Calculations on Al2Co8Mn4SiSn [C2/m] with PBEsol yield an alloy formation enthalpy from the R-3m parent compounds Mn2Co4AlSn and Mn2Co4AlSi of 3.551 meV per atom, a ν_H of 0.285, an isotropic aggregate V_P of 6.680 km/s, a transverse acoustic velocity v_T in polycrystalline form of 3.664 km/s and a θ_D from elastic constants of 539.4 K.